First-principles data

Crystal & Case & Theory & Remark & Result \\
\hline
amorphous SiO2 with 4.1 OH per nm² & reaction O-[C3H9Si]* + MoO2Cl2 → O-MoOCl2(O[C3H9Si])* at a full inhibitor layer of hexamethyldisilazane (bound by SiMe3(NHSiMe3) + H* → SiC3H9* + SiC3H11N; 2.8 per nm²), 1.45 nm² cell, gas at 10 Pa & transition-state theory on HSE06-D3(BJ)//r2SCAN+rVV10 & not checked against measurements; one patch of a glass that a learned potential made; the product can fall back, so it assumes a further step that takes 1 s; the slab has a lower form; with estimated vibrations & log10 of the net rate per site in s⁻¹, ignoring competing reactions (250 °C) -11.7; log10 of the net rate per site in s⁻¹, ignoring competing reactions (400 °C) -11.1; log10 of the net rate per site in s⁻¹, ignoring competing reactions (550 °C) -11.6 \\
amorphous Si3N4 with 4.3 NH2 and 4.3 NH per nm² & reaction NH2* + CF3C2H4SH → C3H4F3S* + NH3, 1.16 nm² cell, gas at 10 Pa & transition-state theory on r2SCAN+rVV10 & this method missed its lab check on sticking probabilities; its edge-sharing tetrahedra may be unusually reactive; one patch of a glass that a learned potential made; the slab has a lower form & log10 of the net rate per site in s⁻¹, ignoring competing reactions (150 °C) -5.2; log10 of the net rate per site in s⁻¹, ignoring competing reactions (250 °C) -4.6; log10 of the net rate per site in s⁻¹, ignoring competing reactions (350 °C) -4.1; log10 of the net rate per site in s⁻¹, ignoring competing reactions (450 °C) -3.8 \\
amorphous Al₂O₃ with no terminating surface groups & reaction MoF6 → MoF5* + F*, 1.11 nm² cell, gas at 10 Pa & transition-state theory on r2SCAN+rVV10 & this method missed its lab check on sticking probabilities; a higher saddle may lie on the way; one patch of a glass that a learned potential made; the adsorbed molecule has a nearly broken bond; the product can fall back, so it assumes a further step that takes 1 s & log10 of the net rate per site in s⁻¹, ignoring competing reactions (150 °C) 1.0; log10 of the net rate per site in s⁻¹, ignoring competing reactions (250 °C) 1.1; log10 of the net rate per site in s⁻¹, ignoring competing reactions (350 °C) 1.2; log10 of the net rate per site in s⁻¹, ignoring competing reactions (450 °C) 1.3 \\
clean Ru(0001) surface & reaction [C4H9S]* + Ru(PhEt)(Et-chd) → [C4H9S]Ru(PhEt)* + Et-chd (Ru(PhEt)(Et-chd) = (1-ethyl-1,4-cyclohexadiene)(ethylbenzene)ruthenium) at a full inhibitor layer of butanethiol (bound by BuSH → C4H9S* + ½ H2; 5.7 per nm²), less one molecule per cell,, 1.57 nm² cell, gas at 10 Pa & transition-state theory on r2SCAN+rVV10 & not checked against measurements; a structure isn't fully relaxed; from a constrained structure, not a true saddle; its electronic state is in doubt; the final products' energy is unknown; with estimated vibrations & log10 of the net rate per site in s⁻¹, ignoring competing reactions (150 °C) -52.0; log10 of the net rate per site in s⁻¹, ignoring competing reactions (250 °C) -42.1; log10 of the net rate per site in s⁻¹, ignoring competing reactions (350 °C) -35.4 \\